First-principles data

Formula & Symmetry & Case & Theory & Remark & Result & lab value \\
\hline
rhodonite (MnO3Si) & P-1 & - & r²SCAN+U & - & shear modulus of elasticity 45 GPa; Young's modulus of elasticity 118 GPa & - \\
NSc2 & Fd-3m & spin-orbit: if heavy & linear response in r²SCAN & - & dimensionless e-ph coupling constant 0.36 & - \\
O6Sn3W & C2/c & gap: HSE06, wavelength: 405, thickness: 500 & HSE06 (with r²SCAN's spin-orbit coupling added) & - & computed band gap including spin-orbit coupling 2.63 eV; computed difference between the minimum direct and fundamental band gaps including spin–orbit coupling 0.00 eV & - \\
ordered CuIn0.5Ga0.5Te2 & I-42m & temperature: 300 & Boltzmann equation in r²SCAN & - & r2SCAN direction-averaged lattice thermal conductivity κL at 300 K 8.71 W m⁻¹ K⁻¹; r2SCAN BTE phonon thermal conductivity κph in the direction of poorest heat conduction at 300 K 7.47 W m⁻¹ K⁻¹; ratio of maximum to minimum directional lattice thermal conductivity at 300 K from the Boltzmann transport equation with the r2SCAN functional 1.25; mode-averaged phonon linewidth normalized by frequency at 300 K with the r2SCAN meta-GGA 1.2 %; ratio of coherence conductivity κc to total lattice thermal conductivity κL at 300 K (BTE with the r2SCAN functional) 1.00 % & - \\
ordered Hg0.75Cd0.25Te & P-43m & - & r²SCAN+rVV10 & - & localised surface plasmon Q factor (−ε1/ε2) for 300 nm light 0.00 & - \\
NNb2 & P-3m1 & - & isotropic Eliashberg theory in r²SCAN & - & Tc obtained from the isotropic Eliashberg equations with the r²SCAN functional 3.1 K & NNb2 (hexagonal, P63/mmc): superconducting temperature 8.6 K \\
BeS5Zn4 & I-4m2 & element: Be, hole: whole & r²SCAN, with a whole hole & - & energy of the first inflection in the beryllium K-edge XANES in the full core-hole (FCH) approximation 115.7 eV; full-core-hole first-peak position in Be 1s XAS 116.5 eV; absorption cross-section at the first Be K-edge peak with a full core hole 10.120 Mb; Be K-edge XANES main peak position with a full core hole 116.5 eV & - \\
ZnAlON & Pmc21 & (010) surface & r²SCAN & - & surface energy per unit area 1.75 J/m² & - \\
YPt2Al & Fm-3m & - & r²SCAN & - & density ρ 11.74 g/cm3; E_coh 5.80 eV per atom; electronic density of states at the Fermi level N(EF) 0.435 per eV per atom & - \\
Cu2Ni4P6Sr3 & Immm & - & r²SCAN & - & magnetic moment per atom 0.00 μB/atom & - \\
Bi2OS2 & P4/nmm & - & a thermal average over PBEsol's bands (fitted to HSE06's, with spin-orbit coupling) & - & electron conductivity effective mass (HSE06) 0.164 m_e & - \\
Ni2V4O9 & Cc & double counting: fixed, kelvin: 600, wavelength: 633 & r²SCAN+DMFT at 600 K with a fixed double counting and with a U on the anions & as a metal, which may be false & reflectivity at 633 nm (DMFT) 12 % & - \\
MgV8O20 & Pm & - & r²SCAN+rVV10 & the magnetic order is undecided & magnetic moment per atom 0.07 μB/atom & - \\
AuHfNi & Pnma & - & r²SCAN & - & V/N 16.2 Å3/atom & - \\
ordered Mg0.25Zn0.75S & P-43m & - & HSEsol, of the electrons alone, at long wavelengths & - & birefringence δ 0.000; refractive index 2.204 & - \\
dimorphite (As4S3) & - & - & r²SCAN+rVV10 & - & B0 11 GPa & bulk modulus 17 GPa (dimorphite, isothermal, static compression) \\